compound & symmetry & system & observed & functional & remark & result \\
\hline
polar o-Hf0.5Zr0.5O2 with 6.25% of the cations replaced by Ge & - & biaxially strained (+1%) (001) film, one Hf15Zr15Ge2O64 special quasi-random supercell, monodomain state, direction 1 the long axis and direction 3 the polar axis, with P measured from fluorite & - & DFT-PBEsol & not checked against measurements & C44 78 GPa; C55 50 GPa; C66 92 GPa \\
third transition state in the aqueous cleavage of the Ge-Ge bond of GeH2(OH)-GeH3 (a cluster model of germanium) by OH⁻ & - & 3 further explicit waters, etchant at 1 mol/L, associative path; at this point: H transfer & - & ωB97M-V/SMD//B3LYP-D4 & - & IAO charge on the central Ge atom 1.14 e; IAO charge on the leaving Ge -0.06 e \\
amorphous Ga2O3 & - & O atom (neighbours Ga at 1.83 Å (which has 3 O), Ga at 1.89 Å (3 O), Ga at 2.01 Å (6 O); 2.16 Å from the defect) at an O vacancy holding one H (charge 0; as H on metal; the missing O was bonded to 3 Ga; nearest metals Ga at 1.4 Å, Ga at 1.8 Å, Ga at 2.6 Å, Ga at 3.4 Å and Ga at 3.5 Å) & - & HSE06 on r2SCAN geometries & a learned potential made the glass; this form is never the stable one in HSE06 & local s spin magnetization inside the PAW sphere 0.005 electrons; p-electron spin moment of the atom within its PAW sphere 0.065 electrons \\
an isolated pair of neutral Ar and W atoms & - & lowest electronic state found, spin-unrestricted & - & scalar-relativistic MP2 & unlike r2SCAN's & net number of unpaired electrons at 1.2 Å 0.00 \\
niobium & Im-3m, No. 229 & diffusion of interstitial Co & - & PBEsol on r2SCAN geometries & not checked against measurements; activation energies built on it missed their lab check & E_m (3D) 0.05 eV \\
an O vacancy with added 2 F near the interface of amorphous SiO2 on amorphous InGaZnO4 (model 2) & - & 3.2 Å into the amorphous InGaZnO4 from interface 1 & - & DFT-HSE06 & one site in one model; a nearby site is lower; a lower state of another sort isn't counted; a lower structure may be missing; includes a wider rearrangement of the stack; not checked against measurements & passivation reaction energy referenced to F2 molecules, with the Fermi level at mid-gap of amorphous InGaZnO4 (negative = exothermic) -6.12 eV; passivation energy, 2 HF in and H2 out, exothermic < 0, Fermi level at amorphous InGaZnO4 mid-gap -0.31 eV \\
Si(100)-(2×1), with one OH and one H on each dimer, and every OH on the same side of the row & - & reaction O-H* + SiCl4 → O-SiCl3* + HCl (first ligand exchange), 1.18 nm² cell & - & HSE06-D3(BJ)//r2SCAN+rVV10 & not checked against measurements & ΔE_ads of the pre-reaction complex (negative when bound) -0.42 eV; net energy change from isolated reactants to isolated products -0.64 eV; reaction energy ΔE from non-interacting reactants to adsorbed products, desorption not included -0.84 eV; energy required to desorb the gaseous product 0.20 eV \\
bare TiN(100) surface & - & Mo atom (bonded to 5 Cl, and to N of the surface) of intact adsorbed MoCl5, areal coverage of 0.86 per square nanometer & - & PBEsol ΔSCF on r2SCAN+rVV10 geometries & not checked against measurements; may be in another magnetic state; less sure for a transition metal in a compound & Mo 3d5/2 core-level shift vs. Mo bonded to 6 C in gaseous molybdenum hexacarbonyl (adsorbate-free surface work function added) -3.55 eV \\
gaseous MoCp(OH)2⁻ & - & triplet, anion of: (cyclopentadienyl)dihydroxomolybdenum & - & ωB97X-D3(BJ) & - & shortest distance from the central molybdenum atom to a ligand carbon atom 2.225 Å; maximum Mo–C distance (central atom to ligand) 2.334 Å; shortest distance from the central molybdenum atom to a ligand oxygen atom 1.991 Å; maximum Mo–O distance (central atom to ligand) 2.053 Å; Cnt–Mo–O angle (Cnt = cyclopentadienyl centroid) 138 deg; θ(O–Mo–O) 84 deg \\
molybdenum disilicide & I4/mmm, No. 139 & vacancy-mediated migration of Pt, substituting for Mo, as a complex with a vacant Mo site & - & optB86b-vdW on r2SCAN geometries & not checked against measurements; an upper bound; activation energies built on it missed their lab check & migration barrier within the (001) plane 5.83 eV; upper bound on the migration barrier for three-dimensional diffusion 6.67 eV; energy of the highest solute–vacancy exchange transition state above the lowest-energy solute–vacancy pair 4.47 eV \\
CH3NH/Mo5Si3(110) (Si-terminated) & - & - & - & r2SCAN+rVV10//rev-vdW-DF2 & the same calculation in rev-vdW-DF2 missed its lab check & formation energy relative to CH4(g), NH3(g) and H2(g) -0.34 eV \\
Cu & Fm-3m & (465) surface, unreconstructed, vicinal to (111) & Cu (Fm-3m): mean surface energy 1.67 J/m² (solid-vapour, used for boundary data at 1065 C) & RPBE on rescaled PBEsol geometries & not checked against measurements & surface energy per unit area 1.21 J m⁻² \\
the gas-phase dissociative electron attachment e⁻ + TiF3Cl → TiF3⁻ + Cl & - & - & - & B2GP-PLYP-D3(BJ)//ωB97X-D3(BJ) & not checked against measurements & thermochemical threshold E_th(0 K) 3.14 eV \\
dissociation step *CH2CO → *CH2 + *CO on the (110) facet of W & - & - & - & harmonic transition-state theory on r2SCAN+rVV10//rev-vdW-DF2 & the same calculation in rev-vdW-DF2 missed its lab check on barriers & log₁₀ of the forward rate constant k_f (s⁻¹) at 200 °C 6.7; log₁₀ of the forward rate constant k_f (s⁻¹) at 300 °C 7.8; log₁₀ of the forward rate constant k_f (s⁻¹) at 400 °C 8.6; log10 of the backward rate constant in site⁻¹ s⁻¹ at 300 °C and unit coverages 3.5; log10 of the reaction probability per gas-surface collision at 300 °C 0.0 \\
one Cu interstitial in carbon-doped oxide (SiCOH) with a methyl-to-Si ratio of 1/3 & - & charge: +1, configurational average over supercells & - & PBEsol on r2SCAN geometries & not checked against measurements; the glass is a bond-switching model & migration barrier over 10 Å from the lowest-energy site 0.63 eV \\
shorted BaTiO3 FeCAP (P4mm phase, (001) orientation) with RuO2-terminated SrRuO3(001) on both sides & - & 17 cation planes thick, ending in BaO, cubic perovskite SrRuO3 strained to fit the film, abrupt single-domain model, with Sr in place of all the outermost cations at its top interface, polarized away from the top interface & - & PBEsol on r2SCAN+rVV10 geometries & the same calculation in HSE06 missed its lab check; sensitive to spin; a band edge may be pinned at the Fermi level & n-type SBH (polarization away from the interface) 0.84 eV; n-type SBH (polarization into the interface) 0.12 eV; hole SBH at the interface on the tail side of the polarization vector 0.96 eV; Φ_p (P pointing toward the interface) 1.68 eV \\
Cl atom adsorbed on the Mo(111) surface & - & - & - & detailed balance with unit sticking on optB88-vdW//rev-vdW-DF2 & the same calculation in rev-vdW-DF2 missed its lab check on binding energies & log10(k_d/s⁻¹) for desorption at 200 °C -32.3; log10(k_d/s⁻¹) for desorption at 300 °C -24.3; log10(k_d/s⁻¹) for desorption at 400 °C -18.6 \\
Si–Cl bond-breaking reaction in water between NH3 and the Si(SiH3)3–Cl cluster model of halogen-etched Si & - & associative attack at 1 molar etchant, with 3 more water molecules included explicitly & - & ωB97M-V/C-PCM//B3LYP-D4 & this method missed its lab check; the change with temperature is unreliable; rough, as its top isn't a saddle & log10 of the Eyring rate constant per bond (s⁻¹) at 80 °C and 1 M etchant 5.0 \\
gaseous Te(NHMe) & - & name: (methylamido)tellurium & - & ωB97M-V//ωB97X-D3(BJ) & not checked against measurements; a ground state's spin is unsure; spin-contaminated & adiabatic ionization energy 7.78 eV \\
amorphous In-Ga-Zn-O (In:Ga:Zn = 1:1:2) & - & Ga atom (bonded to 4 O; 3.16 Å from the defect) at an O vacancy (charge +2; the missing O was bonded to 2 Ga and 1 Zn; nearest metals Ga at 2.1 Å, Zn at 2.4 Å, Zn at 3.1 Å, Ga at 3.2 Å and Zn at 3.5 Å) & - & DFT-r2SCAN & such values missed their lab check; a learned potential made the glass; the sign means little, as η is near 1 & nuclear quadrupole coupling constant C_Q of ⁷¹Ga 19.6 MHz; electric field gradient asymmetry parameter 0.91 \\
thermal ALD of RuSi on Ru/Si-terminated CsCl-type RuSi(110) from Ru3(CO)12, then SiH4, then H2 & - & doses: 10 Pa for 2 s then 100 Pa for 10 s then 100 Pa for 10 s, with 5 s purges & - & a mean-field microkinetic model on optB88-vdW//rev-vdW-DF2 (worse than guessing on published processes) & this model missed its lab check; growth from the precursor alone may be false; the model has no sink for the precursor's carbon, so any that stays limits growth; unlimited, CVD-like growth from an endless supply of gas, off the film's composition & net Ru growth per cycle at 300 °C 74000 atoms/nm²; net Si growth per cycle at 300 °C 110000 atoms/nm² \\
C & Fd-3m & N on C's site, in its lowest form at each charge & - & DD-r2SCAN & - & relaxation volume in charge state 0 1.5 Å3; dE_f/dε for biaxial strain in the (001) plane, tension positive, q = 0 -81 meV/%; minimum ∂E_form/∂ε over orientations, uniaxial tension along [110] with lateral relaxation, charge state 0 -122 meV/%; rate of change of the formation energy with uniaxial-stress tensile strain along [110], q = 0, highest value over orientations 42 meV/% \\
Cl adsorbed on clean GaAs(110), coverage 3.0 nm⁻² & - & reaction HCl(g) → Cl(surface) + 1/2 H2(g), 1.35 nm² supercell & - & HSE06//r2SCAN+rVV10 & r2SCAN+rVV10 missed its lab check on metals; a rebuilt layer, which a real surface needn't reach & ΔE_r averaged over coverage from 0 to this value -0.62 eV \\
α-alumina & - & Br_O defect, total magnetic moment 0 μB for q = +1 and 1 μB for q = 0 & - & DFT-r2SCAN & one charge is never the lowest (negative U); one charge would lose its carrier to a band; such values missed their lab check & lattice relaxation energy in charge state +1, starting from the relaxed structure of charge state 0 3.11 eV \\
W(NtBu)2(NMe2)2 adsorbed on β-Si3N4(0001) with 6.0 NH2 and 6.0 NH per nm² & - & 0.67 intact molecules per nm² & - & HSE06-D3//r2SCAN+rVV10 & not checked against measurements & energy of adsorption, negative when adsorption is favorable -0.91 eV \\
an isolated pair of neutral S and Ca atoms & - & lowest electronic state found, relative to the separate atoms & - & scalar-relativistic PBE0 & not checked against measurements & pair interaction energy at an interatomic distance of 0.15 Å 11143.4 eV; pair interaction energy at an interatomic distance of 0.2 Å 6392.6 eV; pair interaction energy at an interatomic distance of 0.25 Å 4070.2 eV; pair interaction energy at an interatomic distance of 0.3 Å 2802.1 eV; pair interaction energy at an interatomic distance of 0.35 Å 1928.8 eV; pair interaction energy at an interatomic distance of 0.4 Å 1363.4 eV \\
the gas-phase dissociative electron attachment e⁻ + MoO2ClI → MoO2Cl⁻ + I & - & - & - & r2SCAN-D4//ωB97X-D3(BJ) & not checked against measurements; a ground state's spin is unsure & thermochemical threshold E_th(0 K) 0.70 eV \\
reaction Al(dmap)I2* → Al(dmap)I* + I* on Al/Ni-terminated NiAl(110) & - & dmap: 1-dimethylamino-2-propoxide & - & harmonic transition-state theory on rev-vdW-DF2 & this method missed its lab check on barriers; a bond is so stretched that an adsorbate may be little more than its pieces; the barrier may be far too high, as the path may not begin at the reactant's lowest pose; the path may not begin at the reactant's pose; no saddle was found on the path & log₁₀ of the forward rate constant k_f (s⁻¹) at 200 °C 5.5; log₁₀ of the forward rate constant k_f (s⁻¹) at 300 °C 6.9; log₁₀ of the forward rate constant k_f (s⁻¹) at 400 °C 7.9 \\
polar orthorhombic (Pca21) ZrO2 with Ga on 3.12% of the cation sites and F on 1.56% of the anion sites & - & stress-free, one quasi-random Zr31GaO63F cell, single domain, axis 1 the long one and 3 along the polarization as counted from fluorite & - & DFT (LDA) & not checked against measurements & C11 383 GPa; C22 386 GPa; C33 377 GPa; C23 131 GPa; C13 122 GPa; C12 155 GPa \\
wz-Al0.67Sc0.33N with a cation-site Y concentration of 16.7% & - & zero pressure, one Al24Sc16Y8N48 SQS, single-domain state & - & DFT-HSE06 & the same calculation in r2SCAN+rVV10 missed its lab check & piezo coefficient d33 42.5 pm/V; piezo coefficient d31 -15.6 pm/V; piezo coefficient d15 -2.3 pm/V; effective piezoelectric coefficient d33,f of a clamped film along c 17.94 pm/V \\
PZT 50/50 & R3m, No. 160 & C_O defect, at the 9b position, nearest neighbors 1 Zr, 1 Ti and 1 Pb, mean distance 2.19 Å & - & DFT-r2SCAN & - & C–O nearest-neighbour bond length for charge +6 1.28 Å; off-centre displacement of the C atom at charge +6 2.14 Å; C–Ti nearest-neighbour bond length for charge -2 1.97 Å; off-centre displacement of the C atom at charge -2 0.08 Å \\
CH4(a) → CH3(a) + H(a) on the Si-terminated (111) face of TiSi2, Strukturbericht C54 & - & - & - & harmonic transition-state theory on rev-vdW-DF2 & this method missed its lab check on barriers & log₁₀ of the forward rate constant k_f (s⁻¹) at 200 °C -3.8; log₁₀ of the forward rate constant k_f (s⁻¹) at 300 °C -1.5; log₁₀ of the forward rate constant k_f (s⁻¹) at 400 °C 0.1; log10 of the backward rate constant in site⁻¹ s⁻¹ at 300 °C and unit coverages 2.2; log10 of the reaction probability per gas-surface collision at 300 °C -12.9 \\